Calculated properties

Mg13InTe7Se7 (R3, no. 146), temperature: 300, carriers: electrons, doping: 19 | r2SCAN | second-best-axis μ_n at 300 K computed with AMSET: 27 cm2/V·s | fraction of electron scattering due to polar phonons in the pure crystal at 300 K: 97 % | polar optical phonon scattering rate of electrons in the pure crystal at 300 K: 98.7 per ps | AMSET-calculated mobility at 300 K for an electron concentration of 10¹⁹ cm⁻³: 28 cm2/V·s | electrical conductivity at an electron concentration of 10¹⁹ cm⁻³ and 300 K (AMSET): 45 S/cm | maximum n-type power factor along the best axis at 300 K (AMSET): 2.8 μW/(cm K²)